Computed values

According to revPBE, a sheet of Ta3SeS5 (remark: doubtful) has a work function of 4.8 eV. According to GGA-PBE, the (110) surface of In6Al (space group C2/m) (9.6 Å film) has a work function of 3.9 eV.